{"compound": "amorphous SiO2 film surface with an areal OH density of 4.1/nm²", "system": "butanoic acid adsorbed, 1.45 nm² cell", "method": "HSE06-D3(BJ)//r2SCAN+rVV10", "remark": "not checked against measurements; one patch of a glass that a learned potential made; the slab has a lower form", "adsorption energy for molecular (undissociated) adsorption, negative if favorable [eV]": -1.36}
{"compound": "clean Cu(111)", "system": "trimethoxy(phenyl)silane adsorbed, 1.48 nm² cell", "method": "rev-vdW-DF2//r2SCAN+rVV10", "remark": "this method missed its lab check on desorption", "adsorption energy for molecular (undissociated) adsorption, negative if favorable [eV]": -0.85}
{"compound": "amorphous Si3N4 with 4.3 NH2 and 4.3 NH per nm²", "system": "tricarbonyl(trimethylenemethane)ruthenium adsorbed on a full inhibitor layer of HCOOH (bound by HCOOH + NH2* → CHO2* + NH3; 4.3 per nm²), 1.16 nm² cell", "method": "ωB97M-V//r2SCAN+rVV10", "remark": "not checked against measurements; one patch of a glass that a learned potential made; the slab has a lower form", "adsorption energy for molecular (undissociated) adsorption, negative if favorable [eV]": -0.67}
{"compound": "clean W(110)", "system": "HfI4 adsorbed on a full inhibitor layer of trimethoxy(propyl)silane (bound by Si(nPr)(OMe)3 → SiC5H13O2* + CH2O* + ½ H2; 2.0 per nm²), 1.48 nm² cell", "method": "r2SCAN+rVV10", "remark": "not checked against measurements", "adsorption energy for molecular (undissociated) adsorption, negative if favorable [eV]": -0.72}
{"compound": "clean Ru(0001)", "system": "bis(2,4-dimethylpentadienyl)ruthenium adsorbed on a full inhibitor layer of bis(dimethylamino)dimethylsilane (bound by SiMe2(NMe2)2 → SiC6H17N2* + ½ H2; 1.9 per nm²), less one molecule per cell,, 1.57 nm² cell", "method": "r2SCAN+rVV10", "remark": "not checked against measurements", "adsorption energy for molecular (undissociated) adsorption, negative if favorable [eV]": -0.83}
{"compound": "amorphous HfO2 film surface with an areal OH density of 6.7/nm²", "system": "RuO4 adsorbed, 1.19 nm² cell", "method": "optB88-vdW//r2SCAN+rVV10", "remark": "not checked against measurements; a structure isn't fully relaxed; one patch of a glass that a learned potential made", "adsorption energy for molecular (undissociated) adsorption, negative if favorable [eV]": -0.85}
{"compound": "amorphous Al2O3 film surface with an areal OH density of 7.2/nm²", "system": "MoCl5 adsorbed on a full inhibitor layer of benzotriazole (bound by benzotriazole + OH* → C6H4N3* + H2O; 3.6 per nm²), less one molecule per cell,, 1.11 nm² cell", "method": "rev-vdW-DF2//r2SCAN+rVV10", "remark": "not checked against measurements; one patch of a glass that a learned potential made; the slab has a lower form", "adsorption energy for molecular (undissociated) adsorption, negative if favorable [eV]": -1.35}